Relaxed structures from a DFT study of these cases:
- a 2-atom Nb cluster on Rh(111)
- a single Nb adatom on Rh(111)
- a 3-atom Nb cluster on Rh(111)
- a 4-atom Nb cluster on Rh(111)
- a 5-atom Nb cluster on Rh(111)
- a 6-atom Nb cluster on Rh(111)

They can include metastable forms and reference structures, such as a clean host or a free molecule. Learned potentials proposed many of the starting structures, and made any amorphous part.

A slab (Nb4Rh64, net moment 1.7 μB), relaxed in r2SCAN+rVV10 with the first 32 atoms held:
68
Lattice="10.7147 0 0 5.3573 9.2792 0 0 0 25.1" pbc="T T F"
Rh 1.339 0.774 2
Rh 4.019 0.774 2
Rh 6.696 0.774 2
Rh 9.376 0.774 2
Rh 2.679 3.093 2
Rh 5.357 3.093 2
Rh 8.036 3.093 2
Rh 10.715 3.093 2
Rh 4.019 5.412 2
Rh 6.696 5.412 2
Rh 9.376 5.412 2
Rh 12.054 5.412 2
Rh 5.357 7.732 2
Rh 8.036 7.732 2
Rh 10.715 7.732 2
Rh 13.393 7.732 2
Rh 2.679 1.546 4.187
Rh 5.357 1.546 4.187
Rh 8.036 1.546 4.187
Rh 10.715 1.546 4.187
Rh 4.019 3.866 4.187
Rh 6.696 3.866 4.187
Rh 9.376 3.866 4.187
Rh 12.054 3.866 4.187
Rh 5.357 6.186 4.187
Rh 8.036 6.186 4.187
Rh 10.715 6.186 4.187
Rh 13.393 6.186 4.187
Rh 6.696 8.506 4.187
Rh 9.376 8.506 4.187
Rh 12.054 8.506 4.187
Rh 14.733 8.506 4.187
Rh 8.042 0.006 6.323
Rh 4.018 2.31 6.341
Rh 6.706 2.314 6.324
Rh 9.373 2.311 6.323
Rh 12.04 2.313 6.341
Rh 2.678 4.64 6.344
Rh 5.366 4.645 6.341
Rh 10.707 4.635 6.344
Rh 9.379 6.957 6.348
Rh 12.054 6.968 6.343
Rh 14.732 6.974 6.341
Rh 5.359 9.278 6.337
Rh 5.366 0.01 6.365
Rh 8.032 4.627 6.364
Rh 6.699 6.961 6.355
Rh 8.035 9.276 6.355
Rh 4.026 0.771 8.541
Rh 9.404 0.756 8.543
Rh 2.679 3.116 8.524
Rh 3.998 5.4 8.524
Rh 6.703 5.408 8.541
Rh 9.375 5.439 8.527
Rh 12.044 5.418 8.513
Rh 10.692 7.72 8.527
Rh 6.665 0.739 8.603
Rh 1.433 0.837 8.606
Rh 5.282 3.136 8.566
Rh 8.049 3.138 8.603
Rh 10.765 3.147 8.597
Rh 5.349 7.619 8.605
Rh 8.055 7.722 8.551
Rh 13.372 7.661 8.597
Nb 6.583 2.385 10.429
Nb 5.763 9.044 10.363
Nb 9.488 2.355 10.506
Nb 13.418 9.162 10.506

A slab (Nb4Rh64, net moment 1.2 μB), relaxed in RPBE with the first 32 atoms held:
68
Lattice="10.9002 0 0 5.4501 9.4399 0 0 0 25.5347" pbc="T T F"
Rh 1.362 0.787 2.035
Rh 4.088 0.787 2.035
Rh 6.812 0.787 2.035
Rh 9.538 0.787 2.035
Rh 2.725 3.147 2.035
Rh 5.45 3.147 2.035
Rh 8.175 3.147 2.035
Rh 10.9 3.147 2.035
Rh 4.088 5.506 2.035
Rh 6.812 5.506 2.035
Rh 9.538 5.506 2.035
Rh 12.262 5.506 2.035
Rh 5.45 7.866 2.035
Rh 8.175 7.866 2.035
Rh 10.9 7.866 2.035
Rh 13.625 7.866 2.035
Rh 2.725 1.573 4.259
Rh 5.45 1.573 4.259
Rh 8.175 1.573 4.259
Rh 10.9 1.573 4.259
Rh 4.088 3.933 4.259
Rh 6.812 3.933 4.259
Rh 9.538 3.933 4.259
Rh 12.262 3.933 4.259
Rh 5.45 6.293 4.259
Rh 8.175 6.293 4.259
Rh 10.9 6.293 4.259
Rh 13.625 6.293 4.259
Rh 6.812 8.653 4.259
Rh 9.538 8.653 4.259
Rh 12.262 8.653 4.259
Rh 14.988 8.653 4.259
Rh 0 0 6.438
Rh 8.18 0.007 6.426
Rh 4.088 2.352 6.445
Rh 6.822 2.354 6.429
Rh 9.534 2.352 6.427
Rh 12.249 2.353 6.447
Rh 2.725 4.72 6.446
Rh 5.457 4.723 6.445
Rh 10.894 4.713 6.448
Rh 9.54 7.078 6.444
Rh 12.265 7.088 6.448
Rh 14.987 7.095 6.447
Rh 5.461 0.01 6.465
Rh 8.171 4.706 6.465
Rh 6.813 7.081 6.453
Rh 8.174 9.439 6.453
Rh 12.253 5.512 8.646
Rh 4.09 0.782 8.675
Rh 9.563 0.772 8.681
Rh 2.724 3.169 8.659
Rh 5.374 3.19 8.721
Rh 4.067 5.496 8.659
Rh 6.818 5.507 8.675
Rh 9.539 5.535 8.658
Rh 8.194 7.856 8.679
Rh 10.876 7.851 8.658
Rh 6.78 0.749 8.761
Rh 1.456 0.847 8.755
Rh 8.191 3.194 8.76
Rh 10.945 3.198 8.756
Rh 5.445 7.754 8.755
Rh 13.603 7.801 8.755
Nb 5.815 9.228 10.53
Nb 6.696 2.429 10.572
Nb 9.65 2.366 10.682
Nb 13.677 9.337 10.682

A slab (Nb4Rh64, net moment 0.5 μB), relaxed in r2SCAN+rVV10 with the first 32 atoms held:
68
Lattice="10.7147 0 0 5.3573 9.2792 0 0 0 25.1" pbc="T T F"
Rh 1.339 0.774 2
Rh 4.019 0.774 2
Rh 6.696 0.774 2
Rh 9.376 0.774 2
Rh 2.679 3.093 2
Rh 5.357 3.093 2
Rh 8.036 3.093 2
Rh 10.715 3.093 2
Rh 4.019 5.412 2
Rh 6.696 5.412 2
Rh 9.376 5.412 2
Rh 12.054 5.412 2
Rh 5.357 7.732 2
Rh 8.036 7.732 2
Rh 10.715 7.732 2
Rh 13.393 7.732 2
Rh 2.679 1.546 4.187
Rh 5.357 1.546 4.187
Rh 8.036 1.546 4.187
Rh 10.715 1.546 4.187
Rh 4.019 3.866 4.187
Rh 6.696 3.866 4.187
Rh 9.376 3.866 4.187
Rh 12.054 3.866 4.187
Rh 5.357 6.186 4.187
Rh 8.036 6.186 4.187
Rh 10.715 6.186 4.187
Rh 13.393 6.186 4.187
Rh 6.696 8.506 4.187
Rh 9.376 8.506 4.187
Rh 12.054 8.506 4.187
Rh 14.733 8.506 4.187
Rh 0.008 0.006 6.332
Rh 8.028 0.006 6.332
Rh 9.375 2.334 6.328
Rh 2.677 4.63 6.332
Rh 5.358 4.63 6.332
Rh 8.048 4.632 6.328
Rh 10.702 4.632 6.329
Rh 4.018 6.959 6.336
Rh 6.706 6.963 6.332
Rh 12.045 6.963 6.332
Rh 4.018 2.322 6.353
Rh 6.712 2.328 6.368
Rh 12.039 2.328 6.368
Rh 9.375 6.942 6.368
Rh 8.034 9.278 6.353
Rh 10.717 9.278 6.354
Rh 9.375 0.7 8.51
Rh 1.347 0.757 8.53
Rh 4.018 0.773 8.504
Rh 6.689 0.757 8.53
Rh 2.696 3.094 8.53
Rh 5.34 3.094 8.53
Rh 4.018 5.41 8.504
Rh 6.633 5.45 8.51
Rh 12.117 5.449 8.51
Rh 5.359 7.734 8.504
Rh 8.026 7.747 8.53
Rh 10.724 7.747 8.53
Rh 13.391 7.734 8.504
Rh 7.985 3.063 8.641
Rh 10.766 3.063 8.641
Rh 9.375 5.472 8.642
Nb 9.375 2.138 10.499
Nb 7.878 4.73 10.498
Nb 10.872 4.73 10.497
Nb 9.375 3.865 12.359

A slab (Nb4Rh64, net moment 1.2 μB), relaxed in RPBE with the first 32 atoms held:
68
Lattice="10.9002 0 0 5.4501 9.4399 0 0 0 25.5347" pbc="T T F"
Rh 1.362 0.787 2.035
Rh 4.088 0.787 2.035
Rh 6.812 0.787 2.035
Rh 9.538 0.787 2.035
Rh 2.725 3.147 2.035
Rh 5.45 3.147 2.035
Rh 8.175 3.147 2.035
Rh 10.9 3.147 2.035
Rh 4.088 5.506 2.035
Rh 6.812 5.506 2.035
Rh 9.538 5.506 2.035
Rh 12.262 5.506 2.035
Rh 5.45 7.866 2.035
Rh 8.175 7.866 2.035
Rh 10.9 7.866 2.035
Rh 13.625 7.866 2.035
Rh 2.725 1.573 4.259
Rh 5.45 1.573 4.259
Rh 8.175 1.573 4.259
Rh 10.9 1.573 4.259
Rh 4.088 3.933 4.259
Rh 6.812 3.933 4.259
Rh 9.538 3.933 4.259
Rh 12.262 3.933 4.259
Rh 5.45 6.293 4.259
Rh 8.175 6.293 4.259
Rh 10.9 6.293 4.259
Rh 13.625 6.293 4.259
Rh 6.812 8.653 4.259
Rh 9.538 8.653 4.259
Rh 12.262 8.653 4.259
Rh 14.988 8.653 4.259
Rh 0.006 0.006 6.434
Rh 8.17 0.005 6.434
Rh 9.538 2.375 6.433
Rh 2.723 4.712 6.434
Rh 5.452 4.712 6.434
Rh 8.188 4.712 6.433
Rh 10.887 4.712 6.434
Rh 4.088 7.08 6.436
Rh 6.821 7.082 6.434
Rh 12.255 7.082 6.434
Rh 4.088 2.362 6.452
Rh 6.83 2.37 6.473
Rh 12.246 2.37 6.473
Rh 9.538 7.06 6.473
Rh 8.173 9.439 6.452
Rh 10.903 9.438 6.452
Rh 9.538 0.718 8.642
Rh 4.088 0.787 8.634
Rh 4.087 5.507 8.636
Rh 6.754 5.541 8.642
Rh 12.321 5.54 8.642
Rh 5.449 7.866 8.636
Rh 13.626 7.866 8.636
Rh 1.369 0.768 8.664
Rh 6.806 0.769 8.664
Rh 2.744 3.15 8.664
Rh 5.432 3.15 8.664
Rh 8.162 7.881 8.664
Rh 10.912 7.881 8.664
Rh 8.126 3.117 8.8
Rh 10.951 3.115 8.801
Rh 9.536 5.566 8.801
Nb 9.536 2.194 10.683
Nb 8.031 4.8 10.682
Nb 11.041 4.801 10.68
Nb 9.536 3.931 12.535

A slab (Nb5Rh64), relaxed in PBEsol with the first 32 atoms held:
69
Lattice="10.692 0 0 5.346 9.2596 0 0 0 25.047" pbc="T T F"
Rh 1.336 0.772 1.996
Rh 4.01 0.772 1.996
Rh 6.682 0.772 1.996
Rh 9.356 0.772 1.996
Rh 2.673 3.087 1.996
Rh 5.346 3.087 1.996
Rh 8.019 3.087 1.996
Rh 10.692 3.087 1.996
Rh 4.01 5.401 1.996
Rh 6.682 5.401 1.996
Rh 9.356 5.401 1.996
Rh 12.028 5.401 1.996
Rh 5.346 7.716 1.996
Rh 8.019 7.716 1.996
Rh 10.692 7.716 1.996
Rh 13.365 7.716 1.996
Rh 2.673 1.543 4.178
Rh 5.346 1.543 4.178
Rh 8.019 1.543 4.178
Rh 10.692 1.543 4.178
Rh 4.01 3.858 4.178
Rh 6.682 3.858 4.178
Rh 9.356 3.858 4.178
Rh 12.028 3.858 4.178
Rh 5.346 6.173 4.178
Rh 8.019 6.173 4.178
Rh 10.692 6.173 4.178
Rh 13.365 6.173 4.178
Rh 6.682 8.488 4.178
Rh 9.356 8.488 4.178
Rh 12.028 8.488 4.178
Rh 14.702 8.488 4.178
Rh 2.674 0.009 6.325
Rh 5.358 0.007 6.337
Rh 8.013 0 6.338
Rh 10.689 0.006 6.335
Rh 1.341 2.32 6.309
Rh 4.011 2.311 6.327
Rh 6.68 2.309 6.339
Rh 9.36 2.317 6.349
Rh 5.334 4.628 6.329
Rh 8.023 4.624 6.335
Rh 10.698 4.631 6.309
Rh 13.362 4.628 6.313
Rh 6.682 6.944 6.331
Rh 9.364 6.941 6.325
Rh 12.026 6.947 6.327
Rh 14.694 6.935 6.329
Rh 9.351 0.781 8.515
Rh 2.689 3.095 8.527
Rh 8.025 3.078 8.515
Rh 6.69 5.414 8.497
Rh 12.044 5.412 8.527
Rh 5.361 7.716 8.497
Rh 7.993 7.701 8.506
Rh 1.317 0.718 8.575
Rh 3.982 0.69 8.572
Rh 6.688 0.775 8.585
Rh 5.437 3.144 8.58
Rh 10.671 3.074 8.57
Rh 4.058 5.429 8.592
Rh 9.299 5.411 8.575
Rh 10.608 7.733 8.572
Rh 13.46 7.766 8.58
Nb 4.361 2.117 10.348
Nb 12.032 7.348 10.348
Nb 1.354 2.215 10.493
Nb 10.615 4.695 10.493
Nb 2.763 4.682 10.565

A slab (Nb5Rh64), relaxed in PBEsol with the first 32 atoms held:
69
Lattice="10.692 0 0 5.346 9.2596 0 0 0 25.047" pbc="T T F"
Rh 1.336 0.772 1.996
Rh 4.01 0.772 1.996
Rh 6.682 0.772 1.996
Rh 9.356 0.772 1.996
Rh 2.673 3.087 1.996
Rh 5.346 3.087 1.996
Rh 8.019 3.087 1.996
Rh 10.692 3.087 1.996
Rh 4.01 5.401 1.996
Rh 6.682 5.401 1.996
Rh 9.356 5.401 1.996
Rh 12.028 5.401 1.996
Rh 5.346 7.716 1.996
Rh 8.019 7.716 1.996
Rh 10.692 7.716 1.996
Rh 13.365 7.716 1.996
Rh 2.673 1.543 4.178
Rh 5.346 1.543 4.178
Rh 8.019 1.543 4.178
Rh 10.692 1.543 4.178
Rh 4.01 3.858 4.178
Rh 6.682 3.858 4.178
Rh 9.356 3.858 4.178
Rh 12.028 3.858 4.178
Rh 5.346 6.173 4.178
Rh 8.019 6.173 4.178
Rh 10.692 6.173 4.178
Rh 13.365 6.173 4.178
Rh 6.682 8.488 4.178
Rh 9.356 8.488 4.178
Rh 12.028 8.488 4.178
Rh 14.702 8.488 4.178
Rh 0.004 0.001 6.327
Rh 5.342 0.001 6.327
Rh 8.019 0.002 6.315
Rh 4.017 2.309 6.325
Rh 6.684 2.308 6.308
Rh 9.354 2.308 6.308
Rh 12.021 2.309 6.325
Rh 2.673 4.631 6.331
Rh 5.352 4.629 6.335
Rh 8.019 4.625 6.348
Rh 10.686 4.629 6.335
Rh 6.686 6.949 6.337
Rh 9.352 6.95 6.337
Rh 12.033 6.957 6.331
Rh 14.697 6.956 6.33
Rh 8.019 9.245 6.335
Rh 6.682 0.755 8.527
Rh 9.356 0.755 8.527
Rh 2.673 3.118 8.504
Rh 4.002 5.39 8.497
Rh 6.692 5.4 8.515
Rh 9.346 5.401 8.515
Rh 12.036 5.391 8.497
Rh 1.394 0.835 8.572
Rh 3.952 0.835 8.572
Rh 5.309 3.131 8.576
Rh 8.019 3.113 8.565
Rh 10.729 3.131 8.576
Rh 5.344 7.612 8.58
Rh 10.694 7.612 8.581
Rh 8.019 7.709 8.574
Rh 13.365 7.663 8.596
Nb 5.676 9.065 10.35
Nb 10.361 9.067 10.351
Nb 6.594 2.361 10.495
Nb 9.445 2.359 10.496
Nb 13.364 9.164 10.574

A slab (Nb5Rh64), relaxed in PBEsol with the first 32 atoms held:
69
Lattice="10.692 0 0 5.346 9.2596 0 0 0 25.047" pbc="T T F"
Rh 1.336 0.772 1.996
Rh 4.01 0.772 1.996
Rh 6.682 0.772 1.996
Rh 9.356 0.772 1.996
Rh 2.673 3.087 1.996
Rh 5.346 3.087 1.996
Rh 8.019 3.087 1.996
Rh 10.692 3.087 1.996
Rh 4.01 5.401 1.996
Rh 6.682 5.401 1.996
Rh 9.356 5.401 1.996
Rh 12.028 5.401 1.996
Rh 5.346 7.716 1.996
Rh 8.019 7.716 1.996
Rh 10.692 7.716 1.996
Rh 13.365 7.716 1.996
Rh 2.673 1.543 4.178
Rh 5.346 1.543 4.178
Rh 8.019 1.543 4.178
Rh 10.692 1.543 4.178
Rh 4.01 3.858 4.178
Rh 6.682 3.858 4.178
Rh 9.356 3.858 4.178
Rh 12.028 3.858 4.178
Rh 5.346 6.173 4.178
Rh 8.019 6.173 4.178
Rh 10.692 6.173 4.178
Rh 13.365 6.173 4.178
Rh 6.682 8.488 4.178
Rh 9.356 8.488 4.178
Rh 12.028 8.488 4.178
Rh 14.702 8.488 4.178
Rh 5.34 0.005 6.333
Rh 4.011 2.307 6.332
Rh 6.682 2.314 6.331
Rh 9.37 2.318 6.33
Rh 12.023 2.314 6.316
Rh 5.339 4.629 6.322
Rh 8.029 4.64 6.329
Rh 13.367 4.641 6.317
Rh 6.671 6.949 6.304
Rh 9.352 6.94 6.316
Rh 12.039 6.941 6.318
Rh 5.344 9.248 6.305
Rh 8.011 9.255 6.321
Rh 13.361 9.254 6.322
Rh 10.688 4.627 6.353
Rh 4.021 6.951 6.352
Rh 1.352 0.816 8.515
Rh 6.69 0.785 8.494
Rh 9.315 0.803 8.508
Rh 2.694 3.124 8.528
Rh 5.362 3.087 8.494
Rh 8.026 3.09 8.482
Rh 10.696 3.105 8.547
Rh 6.69 5.349 8.508
Rh 4.004 5.396 8.498
Rh 9.374 5.395 8.547
Rh 12.038 5.407 8.484
Rh 8.064 7.707 8.515
Rh 10.734 7.716 8.528
Rh 13.357 7.715 8.498
Rh 5.326 7.706 8.64
Rh 4.026 0.78 8.722
Nb 10.655 0.165 10.467
Nb 2.53 1.651 10.536
Nb 6.802 6.828 10.465
Nb 9.372 8.309 10.538
Nb 7.336 8.867 12.024

A slab (Nb5Rh64, net moment 4.9 μB), relaxed in r2SCAN+rVV10 with the first 32 atoms held:
69
Lattice="10.7147 0 0 5.3573 9.2792 0 0 0 25.1" pbc="T T F"
Rh 1.339 0.774 2
Rh 4.019 0.774 2
Rh 6.696 0.774 2
Rh 9.376 0.774 2
Rh 2.679 3.093 2
Rh 5.357 3.093 2
Rh 8.036 3.093 2
Rh 10.715 3.093 2
Rh 4.019 5.412 2
Rh 6.696 5.412 2
Rh 9.376 5.412 2
Rh 12.054 5.412 2
Rh 5.357 7.732 2
Rh 8.036 7.732 2
Rh 10.715 7.732 2
Rh 13.393 7.732 2
Rh 2.679 1.546 4.187
Rh 5.357 1.546 4.187
Rh 8.036 1.546 4.187
Rh 10.715 1.546 4.187
Rh 4.019 3.866 4.187
Rh 6.696 3.866 4.187
Rh 9.376 3.866 4.187
Rh 12.054 3.866 4.187
Rh 5.357 6.186 4.187
Rh 8.036 6.186 4.187
Rh 10.715 6.186 4.187
Rh 13.393 6.186 4.187
Rh 6.696 8.506 4.187
Rh 9.376 8.506 4.187
Rh 12.054 8.506 4.187
Rh 14.733 8.506 4.187
Rh 2.671 0.01 6.334
Rh 10.698 0.009 6.345
Rh 4.021 2.312 6.347
Rh 12.059 2.331 6.329
Rh 5.343 4.639 6.328
Rh 8.033 4.619 6.34
Rh 10.727 4.637 6.323
Rh 13.386 4.632 6.311
Rh 4.012 6.947 6.328
Rh 9.378 6.949 6.333
Rh 6.697 6.961 6.344
Rh 12.049 6.965 6.346
Rh 5.362 0.001 6.379
Rh 8.025 0.001 6.365
Rh 6.694 2.307 6.361
Rh 9.382 2.323 6.374
Rh 8.051 3.08 8.547
Rh 6.714 5.436 8.522
Rh 12.09 5.458 8.541
Rh 5.385 7.742 8.523
Rh 8.006 7.72 8.539
Rh 1.315 0.717 8.585
Rh 3.963 0.685 8.618
Rh 9.372 0.797 8.55
Rh 2.733 3.108 8.557
Rh 5.466 3.174 8.584
Rh 9.304 5.427 8.564
Rh 4.099 5.46 8.598
Rh 10.61 7.719 8.633
Rh 13.517 7.782 8.597
Rh 10.697 3.096 8.652
Rh 6.697 0.777 8.858
Nb 4.675 1.987 10.362
Nb 12.095 7.824 10.372
Nb 1.463 2.213 10.466
Nb 2.854 4.771 10.513
Nb 10.687 4.873 10.456

A slab (Nb5Rh64, net moment 0.7 μB), relaxed in RPBE with the first 32 atoms held:
69
Lattice="10.9002 0 0 5.4501 9.4399 0 0 0 25.5347" pbc="T T F"
Rh 1.362 0.787 2.035
Rh 4.088 0.787 2.035
Rh 6.812 0.787 2.035
Rh 9.538 0.787 2.035
Rh 2.725 3.147 2.035
Rh 5.45 3.147 2.035
Rh 8.175 3.147 2.035
Rh 10.9 3.147 2.035
Rh 4.088 5.506 2.035
Rh 6.812 5.506 2.035
Rh 9.538 5.506 2.035
Rh 12.262 5.506 2.035
Rh 5.45 7.866 2.035
Rh 8.175 7.866 2.035
Rh 10.9 7.866 2.035
Rh 13.625 7.866 2.035
Rh 2.725 1.573 4.259
Rh 5.45 1.573 4.259
Rh 8.175 1.573 4.259
Rh 10.9 1.573 4.259
Rh 4.088 3.933 4.259
Rh 6.812 3.933 4.259
Rh 9.538 3.933 4.259
Rh 12.262 3.933 4.259
Rh 5.45 6.293 4.259
Rh 8.175 6.293 4.259
Rh 10.9 6.293 4.259
Rh 13.625 6.293 4.259
Rh 6.812 8.653 4.259
Rh 9.538 8.653 4.259
Rh 12.262 8.653 4.259
Rh 14.988 8.653 4.259
Rh 2.725 0.01 6.444
Rh 1.367 2.365 6.425
Rh 4.088 2.355 6.443
Rh 5.435 4.718 6.449
Rh 10.907 4.721 6.425
Rh 13.621 4.717 6.428
Rh 6.812 7.079 6.449
Rh 9.546 7.075 6.443
Rh 12.259 7.082 6.443
Rh 14.979 7.067 6.449
Rh 5.463 0.007 6.456
Rh 8.169 0 6.454
Rh 10.896 0.006 6.453
Rh 6.809 2.354 6.454
Rh 9.544 2.363 6.466
Rh 8.179 4.713 6.453
Rh 4.056 0.698 8.748
Rh 6.822 0.792 8.75
Rh 9.533 0.799 8.674
Rh 8.183 3.136 8.674
Rh 10.881 3.135 8.749
Rh 2.745 3.153 8.7
Rh 6.822 5.523 8.66
Rh 12.279 5.521 8.699
Rh 8.144 7.849 8.671
Rh 5.469 7.866 8.66
Rh 10.807 7.884 8.747
Rh 1.339 0.733 8.754
Rh 5.551 3.209 8.751
Rh 4.135 5.534 8.785
Rh 9.479 5.513 8.754
Rh 13.73 7.923 8.752
Nb 4.456 2.158 10.517
Nb 12.271 7.5 10.518
Nb 1.388 2.264 10.679
Nb 10.829 4.791 10.679
Nb 2.811 4.77 10.758

A slab (Nb5Rh64, net moment 2.8 μB), relaxed in r2SCAN+rVV10 with the first 32 atoms held:
69
Lattice="10.7147 0 0 5.3573 9.2792 0 0 0 25.1" pbc="T T F"
Rh 1.339 0.774 2
Rh 4.019 0.774 2
Rh 6.696 0.774 2
Rh 9.376 0.774 2
Rh 2.679 3.093 2
Rh 5.357 3.093 2
Rh 8.036 3.093 2
Rh 10.715 3.093 2
Rh 4.019 5.412 2
Rh 6.696 5.412 2
Rh 9.376 5.412 2
Rh 12.054 5.412 2
Rh 5.357 7.732 2
Rh 8.036 7.732 2
Rh 10.715 7.732 2
Rh 13.393 7.732 2
Rh 2.679 1.546 4.187
Rh 5.357 1.546 4.187
Rh 8.036 1.546 4.187
Rh 10.715 1.546 4.187
Rh 4.019 3.866 4.187
Rh 6.696 3.866 4.187
Rh 9.376 3.866 4.187
Rh 12.054 3.866 4.187
Rh 5.357 6.186 4.187
Rh 8.036 6.186 4.187
Rh 10.715 6.186 4.187
Rh 13.393 6.186 4.187
Rh 6.696 8.506 4.187
Rh 9.376 8.506 4.187
Rh 12.054 8.506 4.187
Rh 14.733 8.506 4.187
Rh 5.351 0.004 6.347
Rh 4.018 2.312 6.347
Rh 6.694 2.318 6.349
Rh 9.39 2.324 6.343
Rh 12.047 2.32 6.33
Rh 5.348 4.639 6.336
Rh 8.047 4.65 6.343
Rh 13.395 4.652 6.335
Rh 6.685 6.963 6.318
Rh 9.372 6.954 6.33
Rh 12.066 6.954 6.335
Rh 5.355 9.267 6.318
Rh 8.026 9.273 6.335
Rh 13.388 9.271 6.336
Rh 10.711 4.637 6.371
Rh 4.03 6.966 6.372
Rh 1.354 0.819 8.54
Rh 6.704 0.785 8.521
Rh 9.329 0.808 8.532
Rh 5.371 3.093 8.521
Rh 8.044 3.098 8.507
Rh 4.013 5.407 8.526
Rh 6.704 5.354 8.532
Rh 12.064 5.418 8.513
Rh 8.083 7.722 8.54
Rh 13.386 7.731 8.527
Rh 2.701 3.134 8.554
Rh 10.718 3.112 8.574
Rh 9.394 5.406 8.574
Rh 10.761 7.732 8.554
Rh 5.335 7.72 8.669
Rh 4.036 0.783 8.753
Nb 10.673 0.173 10.485
Nb 6.823 6.836 10.484
Nb 2.53 1.662 10.559
Nb 9.398 8.319 10.56
Nb 7.358 8.888 12.09

A slab (Nb5Rh64), relaxed in RPBE with the first 32 atoms held:
69
Lattice="10.9002 0 0 5.4501 9.4399 0 0 0 25.5347" pbc="T T F"
Rh 1.362 0.787 2.035
Rh 4.088 0.787 2.035
Rh 6.812 0.787 2.035
Rh 9.538 0.787 2.035
Rh 2.725 3.147 2.035
Rh 5.45 3.147 2.035
Rh 8.175 3.147 2.035
Rh 10.9 3.147 2.035
Rh 4.088 5.506 2.035
Rh 6.812 5.506 2.035
Rh 9.538 5.506 2.035
Rh 12.262 5.506 2.035
Rh 5.45 7.866 2.035
Rh 8.175 7.866 2.035
Rh 10.9 7.866 2.035
Rh 13.625 7.866 2.035
Rh 2.725 1.573 4.259
Rh 5.45 1.573 4.259
Rh 8.175 1.573 4.259
Rh 10.9 1.573 4.259
Rh 4.088 3.933 4.259
Rh 6.812 3.933 4.259
Rh 9.538 3.933 4.259
Rh 12.262 3.933 4.259
Rh 5.45 6.293 4.259
Rh 8.175 6.293 4.259
Rh 10.9 6.293 4.259
Rh 13.625 6.293 4.259
Rh 6.812 8.653 4.259
Rh 9.538 8.653 4.259
Rh 12.262 8.653 4.259
Rh 14.988 8.653 4.259
Rh 6.81 2.358 6.448
Rh 9.552 2.362 6.446
Rh 12.257 2.358 6.434
Rh 5.442 4.719 6.439
Rh 8.185 4.731 6.446
Rh 13.628 4.732 6.435
Rh 6.801 7.085 6.423
Rh 9.534 7.075 6.434
Rh 12.275 7.076 6.436
Rh 5.449 9.428 6.423
Rh 8.164 9.433 6.438
Rh 13.621 9.433 6.439
Rh 5.442 0.004 6.452
Rh 4.087 2.35 6.452
Rh 10.896 4.717 6.47
Rh 4.102 7.088 6.473
Rh 8.181 3.15 8.642
Rh 12.273 5.512 8.644
Rh 1.378 0.839 8.691
Rh 6.822 0.8 8.656
Rh 9.492 0.822 8.68
Rh 5.467 3.147 8.656
Rh 2.747 3.188 8.702
Rh 10.903 3.168 8.707
Rh 6.82 5.449 8.68
Rh 4.081 5.498 8.659
Rh 9.558 5.498 8.707
Rh 8.227 7.853 8.69
Rh 10.947 7.865 8.702
Rh 13.615 7.865 8.659
Rh 5.427 7.854 8.826
Rh 4.107 0.797 8.918
Nb 10.881 0.165 10.652
Nb 2.576 1.665 10.732
Nb 6.943 6.979 10.65
Nb 9.54 8.478 10.734
Nb 7.481 9.04 12.275

A slab (Nb6Rh64, net moment 0.9 μB), relaxed in PBEsol with the first 32 atoms held:
70
Lattice="10.692 0 0 5.346 9.2596 0 0 0 25.047" pbc="T T F"
Rh 1.336 0.772 1.996
Rh 4.01 0.772 1.996
Rh 6.682 0.772 1.996
Rh 9.356 0.772 1.996
Rh 2.673 3.087 1.996
Rh 5.346 3.087 1.996
Rh 8.019 3.087 1.996
Rh 10.692 3.087 1.996
Rh 4.01 5.401 1.996
Rh 6.682 5.401 1.996
Rh 9.356 5.401 1.996
Rh 12.028 5.401 1.996
Rh 5.346 7.716 1.996
Rh 8.019 7.716 1.996
Rh 10.692 7.716 1.996
Rh 13.365 7.716 1.996
Rh 2.673 1.543 4.178
Rh 5.346 1.543 4.178
Rh 8.019 1.543 4.178
Rh 10.692 1.543 4.178
Rh 4.01 3.858 4.178
Rh 6.682 3.858 4.178
Rh 9.356 3.858 4.178
Rh 12.028 3.858 4.178
Rh 5.346 6.173 4.178
Rh 8.019 6.173 4.178
Rh 10.692 6.173 4.178
Rh 13.365 6.173 4.178
Rh 6.682 8.488 4.178
Rh 9.356 8.488 4.178
Rh 12.028 8.488 4.178
Rh 14.702 8.488 4.178
Rh 2.681 0.009 6.328
Rh 5.354 0.007 6.347
Rh 10.681 0.008 6.325
Rh 1.344 2.316 6.31
Rh 4.004 2.314 6.331
Rh 6.68 2.304 6.326
Rh 9.359 2.314 6.348
Rh 5.335 4.642 6.335
Rh 8.016 4.626 6.332
Rh 10.695 4.634 6.312
Rh 13.347 4.635 6.327
Rh 4.008 6.937 6.317
Rh 6.682 6.943 6.33
Rh 9.359 6.948 6.319
Rh 12.029 6.949 6.325
Rh 13.365 9.252 6.352
Rh 1.328 0.71 8.548
Rh 9.355 0.783 8.531
Rh 5.459 3.131 8.548
Rh 8.035 3.087 8.518
Rh 6.696 5.414 8.529
Rh 5.409 7.741 8.541
Rh 8.02 7.708 8.51
Rh 4 0.709 8.635
Rh 6.699 0.777 8.552
Rh 2.673 3.1 8.567
Rh 10.669 3.055 8.557
Rh 4.017 5.336 8.59
Rh 9.295 5.423 8.552
Rh 12.022 5.408 8.561
Rh 10.644 7.739 8.57
Rh 13.405 7.762 8.595
Nb 4.331 2.255 10.357
Nb 4.269 6.785 10.402
Nb 1.338 2.122 10.479
Nb 10.481 4.607 10.495
Nb 11.969 7.178 10.468
Nb 13.171 4.645 10.799
